DFT results

- HfMoSn4 [I4/mcm]: r2SCAN compression modulus 105 GPa
- ordered Sr0.75Ca0.25Se [P4/mmm]: r2SCAN+rVV10 compression modulus 48 GPa
- Y3Sb2Te [P-3m1]: r2SCAN+rVV10 compression modulus 66 GPa
- Sr2Ga3 [Cmcm]: r2SCAN compression modulus 40 GPa
- Ti2S3 [Cc]: r2SCAN compression modulus 81 GPa
- SrZn2Al2 [P4/mmm]: r2SCAN compression modulus 62 GPa
- Rh5Pt [Cmmm]: r2SCAN compression modulus 281 GPa
- La4Pd12Pt [Im-3m]: r2SCAN compression modulus 127 GPa
- La4Ge3S12 [R3c]: r2SCAN compression modulus 52 GPa
- 10H-ZnS [P63mc]: r2SCAN compression modulus 78 GPa [experiment: ZnS (phase not stated): bulk modulus = 77.6 GPa]
- SrRh6Sn6 [Immm]: r2SCAN compression modulus 142 GPa
- In2SnMoO8 [Cmmm]: r2SCAN compression modulus 186 GPa
- Ca3BiN [P63/mmc]: r2SCAN+rVV10 compression modulus 42 GPa
- Hf2V3Ni [R-3m]: r2SCAN compression modulus 168 GPa
- Ba3(CN2)2 [Immm]: r2SCAN compression modulus 43 GPa
- SrMoO3(SeO3) [P-1]: r2SCAN compression modulus 57 GPa